Calculated properties

tetragonal Tl2HgSiSe4 (I-42m, tetragonal) (ε_biax = +3% in the (100) plane, all other strains zero) was studied in HSE06 (remark: without LO-TO splitting), where its highest zone-center phonon equals 405 cm-1. Within PET-MAD-S 1.6 (machine-learned potential), tetragonal CaMgPd2Zn (I-4m2, tetragonal) (remark: without LO-TO splitting) is found to have a highest zone-center phonon of 273 cm-1. orthorhombic MoVB4 (Immm, orthorhombic) was studied in r²SCAN+SOC, where its volume equals 8.3 Å³/atom. Within TM, orthorhombic Nb5Mo (Cmmm, orthorhombic) (uniaxially strained by -3.6% along [010], zero transverse strain) is found to have a density of states within about 0.2 eV of the Fermi level of 1.172 states/eV per atom. cubic Au4In7Sn (P-43m, cubic) was studied in r2SCAN, where its density equals 9.959 g/cm³, its mean distance to the nearest neighbour equals 2.846 Å, its lattice constant a equals 6.582 Å and its mean distance from the Sn site to its 4 nearest neighbours equals 2.864 Å. Within RPA@r²SCAN, cubic NbNiAl (F-43m, cubic) is found to have a formation energy of -0.34 eV/atom. orthorhombic Sr2AuGe (Amm2, orthorhombic) was studied in rSCAN (remark: doubtful: it includes the strain energy of another functional's geometry), where its formation energy equals -0.67 eV/atom. CuNiO2 (C2/m) (-1% biaxial strain in the (001) plane) was studied in N12, where its density of states within about 0.2 eV of the Fermi level equals 0.332 states/eV per atom, its mean Fermi velocity equals 2.456 10⁵ m/s, its spin polarisation near the Fermi level equals 89.49 %, its largest spin moment on one atom equals 1.029 μB, its energy relative to the unstrained cell equals 0.941 meV/atom and its mean in-plane stress, positive in tension equals -2.571 GPa.